Formula  Symmetry  Theory  ΔE_mix vs. Pnnm NaHF2 and Pnnm NaHCl2 [meV atom⁻¹]
NaHClF  Pmn21  SevenNet-l3i5 (machine-learned potential)  27.99